Calculated properties

Calculations on Zn on Ga's site next to interstitial H in zinc-blende GaP (F-43m) (charge -1, spin 1/2, about Cs symmetry) with PBEsol on HSE06 geometries (remark: this charge is never the stable one) yield a total spin population on the Ga atoms of 0.41 electrons, a total spin population on the H atoms of 0.18 electrons, a total spin population on the P atoms of 0.38 electrons and a total spin population on the Zn atoms of 0.03 electrons.